- alpha-Al2O3 (space group R-3c, rhombohedral), aluminum-site lead, charge 0, spin 1/2, about C3 symmetry, nucleus: Al with 6 O at 1.81 to 1.99 Å, 3.17 Å from the atom with the most spin, mean of 3 alike: HSE06 (remark: the isotropic part lacks core polarization) smallest-magnitude principal component of A(²⁷Al) -4.06 MHz, intermediate-magnitude principal component of A(²⁷Al) -4.83 MHz, largest-magnitude principal value of the ²⁷Al hyperfine tensor -5.57 MHz
- wurtzite AlN (space group P6_3mc, hexagonal), nitrogen vacancy defect next to aluminum-site yttrium, charge 0, spin 1/2, about Cs symmetry, nucleus: Al with 3 N at 1.87 to 1.92 Å, 2.93 Å from the atom with the most spin: HSE06 (remark: the isotropic part lacks core polarization) smallest-magnitude principal component of A(²⁷Al) 247 MHz, intermediate-magnitude principal component of A(²⁷Al) 249 MHz, largest-magnitude principal value of the ²⁷Al hyperfine tensor 321 MHz